* Ti2GeO6 in #21: SevenNet-l3i5 (machine-learned potential) volume 19.2 Å³ per atom
* MgZnO2 in #156: PBE volume 12.3 Å³ per atom